## Sr4IrPd in C2/c
HSE results
electronic DOS in a window of about ±0.4 eV centered on the Fermi energy: 0.417 states/eV per atom

## PtIn4 in P4/nbm
GGA-PBEsol results
E_f: -0.3 eV/atom

## Ba2MoS4 in I4/mmm
HSE results
remark: doubtful: a missing or small moment may come from starting with too little spin, or none
electronic DOS in a window of about ±0.4 eV centered on the Fermi energy: 0.344 states/eV per atom

## (100) PtB surface in I4/mmm, film 9.5 angstroms in thickness
PET-MAD-S 1.6 (machine-learned potential) results
specific surface energy: 2.2 J/m²

## (010) Cs3NaTe4 surface in Immm, film 6.5 angstroms in thickness
HSE results
electron affinity χ: 1.6 eV

## K2VBr6 in Fm-3m
DFT-LDA results
electronic DOS in a window of about ±0.4 eV centered on the Fermi energy: 0.449 states/eV per atom
spin polarization near the Fermi level: 93.64 %
maximum local spin moment: 1.029 μ_B

## CoPdNi3 in Cm
GGA-PBEsol results
average volume per atom: 11 Å^3/atom

## Ta3NbO10 in P1, neutral tantalum vacancy (site 1 of 3), 28-atom supercell
optB86b-vdW results
net spin magnetic moment per cell: 1 μ_B
maximum local spin moment: 0.381 μ_B

## Hg7Se2Te5 in Cm, antimony substitutional on selenium (site 1 of 2), 1 of 6 replaced
r²SCAN results
lattice constant a: 7.940 Å
lattice parameter b: 4.577 Å
average of the 4 shortest interatomic distances from the doping site: 2.734 Å
per-atom volume change ΔV/V0: 0.499 %

## In2B2PAs3 in Cm, neutral boron vacancy (site 1 of 2), 32-atom cell, chemical potentials of the pure elements
r2SCAN+rVV10 results
defect formation energy: -1.2 eV

## RbKCu2H4 in F-43m
DFT-LDA results
remark: doubtful: the cell's symmetry or starting geometry may have kept it from a lower structure
bulk elastic modulus: 54 GPa

## (110) TiPd2Zn3 surface in P4mm, film 6.7 angstroms in thickness
HSE results
remark: doubtful
spin polarization near the Fermi level: 0.48 %